{"formula": "Nb2Re2STe7", "sg": "No. 156", "xc": "HSE06", "density of states within about 0.4 eV of the Fermi energy [states/eV per atom]": 0.319, "maximum site-projected spin moment [μ_B]": 0.963}